DFT results

According to DFT-r2SCAN, Pt5SbTe4 (R3m, No. 160) has a ΔE_f of -0.38 eV/atom.
At the DFT-r2SCAN level, La6Mg2As7 (lanthanum magnesium arsenide) (R-3, No. 148) shows a ΔE_f of -1.52 eV/atom.
At the DFT-r2SCAN level, LiLuO2 (lithium lutetium oxide) (R-3m, No. 166) shows a ΔE_f of -3.09 eV/atom.
At the DFT-r2SCAN level, Pd2Au2PbSb3 (Imm2) shows a ΔE_f of -0.23 eV/atom.